At the r2SCAN+SOC level, a sheet of HfSe2 (ε_biax = +1% in plane) shows an electron affinity (EA) of 5.46 eV. According to DFT (PBEsol), HVO2 (space group Cmcm) has a volume per atom of 8.4 A^3/atom. At the r2SCAN meta-GGA level, AlIn3N4 (space group Pm) (+0.75% (100) biaxial strain) shows a volume per atom of 14.3 A^3/atom. According to rigid-ion Morse (force field), tetragonal O3SrTi (space group I4/mcm) (-3% (001) biaxial strain) (remark: doubtful) has a ΔE vs. the undeformed cell of 19.26 meV/atom and an average in-plane stress (tensile positive) of -8.966 GPa.